formula, system, method, remark, result
amorphous 3:1:2 indium-gallium-zinc oxide, "O atom (bonded to 2 In, 1 Ga and 1 Zn; 2.88 Å from the defect) at interstitial H (charge +1; as a hydroxyl; nearest metals Ga at 2.7 Å, In at 2.8 Å, In at 2.8 Å, In at 2.8 Å and Zn at 2.9 Å)", LAK on r2SCAN geometries, "such values missed their lab check; a learned potential made the glass; includes a lasting rearrangement of the glass; the sign means little, as η is near 1", quadrupole coupling C_Q of ¹⁷O -3.56 MHz
amorphous InGaZnO4, "O atom (bonded to 1 In, 1 Ga and 1 Zn; 3.04 Å from the defect) at interstitial H (charge -1; as a hydroxyl; nearest metals Zn at 2.3 Å, Ga at 2.5 Å, Zn at 2.8 Å, Ga at 2.9 Å and Ga at 3.2 Å)", HSE06 on r2SCAN geometries, "such values missed their lab check; a learned potential made the glass; it may ionize in a larger cell; metals trap two of the electrons, and in HSE06 such forms are almost never as stable as charge +1; includes a lasting rearrangement of the glass", quadrupole coupling C_Q of ¹⁷O 5.57 MHz
amorphous In-Zn-O with In:Zn = 1:1, "O atom (bonded to 2 In and 2 Zn at 2.01 to 2.26 Å), pristine, quenched model 2", LAK on r2SCAN geometries, such values missed their lab check; a learned potential made the glass, quadrupole coupling C_Q of ¹⁷O 3.23 MHz
amorphous In-Ga-Zn oxide (In:Ga:Zn = 2:1:1), "O atom (bonded to 1 In, 2 Ga and 1 Zn; 3.06 Å from the defect) at an O vacancy holding one H (charge +1; as H on metal; the missing O was bonded to 2 Ga and 1 Zn; nearest metals Ga at 1.9 Å, Zn at 1.9 Å, Ga at 2.4 Å, Ga at 2.4 Å and Ga at 3.4 Å)", HSE06 on r2SCAN geometries, such values missed their lab check; a learned potential made the glass, quadrupole coupling C_Q of ¹⁷O -1.65 MHz
amorphous 10:1:1 indium-gallium-zinc oxide, "O atom (bonded to 2 In and 1 Zn; 2.85 Å from the defect) at interstitial H (charge -1; as H on metal; nearest metals In at 1.9 Å, In at 1.9 Å, In at 2.4 Å, Zn at 2.7 Å and In at 3.0 Å)", HSE06 on r2SCAN geometries, such values missed their lab check; a learned potential made the glass; usually not the lowest form at this charge, quadrupole coupling C_Q of ¹⁷O 4.27 MHz
amorphous In-Ga-O with In:Ga = 1:1, "O atom (bonded to 3 In and 1 Ga; 3.05 Å from the defect) at an O vacancy holding one H (charge +1; as H on metal; the missing O was bonded to 4 In; nearest metals In at 2.2 Å, In at 2.3 Å, In at 2.4 Å, In at 2.5 Å and In at 3.7 Å)", HSE06 on r2SCAN geometries, such values missed their lab check; a learned potential made the glass, quadrupole coupling C_Q of ¹⁷O 2.09 MHz
amorphous In-Ga-Zn oxide (In:Ga:Zn = 2:2:1), "O atom (bonded to 1 In, 1 Ga and 1 Zn at 1.80 to 2.09 Å) (the higher in coupling of 2 such), defect-free, quenched sample 4", r2SCAN with semicore states, such values missed their lab check; a learned potential made the glass, quadrupole coupling C_Q of ¹⁷O 4.84 MHz
amorphous In-Zn oxide (In:Zn = 1:3), "O atom (bonded to 1 In and 3 Zn; 3.13 Å from the defect) at an O vacancy (charge 0; the missing O was bonded to 2 In and 2 Zn; nearest metals In at 1.4 Å, Zn at 2.1 Å, In at 2.7 Å, Zn at 3.2 Å and Zn at 3.3 Å)", HSE06 on r2SCAN geometries, such values missed their lab check; a learned potential made the glass; includes a lasting rearrangement of the glass, quadrupole coupling C_Q of ¹⁷O 2.60 MHz
amorphous In-Zn-O with In:Zn = 2:1, "O atom (neighbours Zn at 1.93 Å (which has 4 O), In at 2.10 Å (5 O), In at 2.11 Å (4 O); 2.45 Å from the defect) at interstitial H (charge -1; as H on metal; nearest metals Zn at 1.7 Å, In at 2.0 Å, Zn at 2.7 Å, In at 2.8 Å and In at 3.2 Å)", HSE06 on r2SCAN geometries, such values missed their lab check; a learned potential made the glass; usually not the lowest form at this charge, quadrupole coupling C_Q of ¹⁷O 5.41 MHz; field-gradient asymmetry η 0.51
amorphous 5:1:3 indium-gallium-zinc oxide, "O atom (bonded to 1 In and 3 Zn; 3.74 Å from the defect) at interstitial H (charge +1; as a hydroxyl; nearest metals Zn at 2.3 Å, In at 2.6 Å, In at 2.7 Å, In at 2.8 Å and In at 2.9 Å)", HSE06 on r2SCAN geometries, "such values missed their lab check; a learned potential made the glass; the sign means little, as η is near 1", quadrupole coupling C_Q of ¹⁷O 2.16 MHz
amorphous 1:1:2 indium-gallium-zinc oxide, "O atom (bonded to 3 In and 1 Zn at 2.05 to 2.49 Å), pristine, quenched model 5", r2SCAN, such values missed their lab check; a learned potential made the glass, quadrupole coupling C_Q of ¹⁷O 3.47 MHz; field-gradient asymmetry η 0.67
amorphous In-Ga oxide (In:Ga = 3:1), "O atom (bonded to 4 In; 3.85 Å from the defect) at interstitial H (charge -1; as a hydroxyl; nearest metals In at 2.6 Å, In at 2.6 Å, In at 3.2 Å, Ga at 3.2 Å and In at 3.3 Å)", LAK on r2SCAN geometries, "such values missed their lab check; a learned potential made the glass; it may ionize in a larger cell; metals trap two of the electrons, and in HSE06 such forms are almost never as stable as charge +1", quadrupole coupling C_Q of ¹⁷O 2.17 MHz
amorphous 4:1:1 indium-gallium-zinc oxide, "O atom (bonded to 2 In, 1 Ga and 1 Zn; 2.94 Å from the defect) at interstitial H (charge +1; as a hydroxyl; nearest metals Ga at 2.5 Å, In at 2.5 Å, In at 2.5 Å, Zn at 2.7 Å and In at 3.3 Å)", LAK on r2SCAN geometries, "such values missed their lab check; a learned potential made the glass; the sign means little, as η is near 1", quadrupole coupling C_Q of ¹⁷O -2.82 MHz
amorphous 1:3:6 indium-gallium-zinc oxide, "O atom (bonded to 1 Ga and 3 Zn; 3.16 Å from the defect) at an O vacancy holding two H (charge +2; as one H on metal and a hydroxyl; the missing O was bonded to 1 Ga and 3 Zn; nearest metals Ga at 1.8 Å, Zn at 2.1 Å, Zn at 2.3 Å, Zn at 2.8 Å and Zn at 3.3 Å)", HSE06 on r2SCAN geometries, such values missed their lab check; a learned potential made the glass; the structure isn't a minimum in HSE06, quadrupole coupling C_Q of ¹⁷O 3.78 MHz
amorphous 5:1:6 indium-gallium-zinc oxide, "O atom (bonded to 2 In and 2 Zn; 2.78 Å from the defect) at an O vacancy (charge 0; the missing O was bonded to 4 In; nearest metals In at 1.5 Å, In at 2.1 Å, In at 2.2 Å, In at 2.6 Å and Zn at 3.7 Å)", HSE06 on r2SCAN geometries, such values missed their lab check; a learned potential made the glass, quadrupole coupling C_Q of ¹⁷O 2.24 MHz
amorphous 2:1:2 indium-gallium-zinc oxide, "O atom (bonded to 3 In and 1 Zn at 2.01 to 2.20 Å), pristine, quenched model 2", r2SCAN, such values missed their lab check; a learned potential made the glass, quadrupole coupling C_Q of ¹⁷O 0.79 MHz; field-gradient asymmetry η 0.82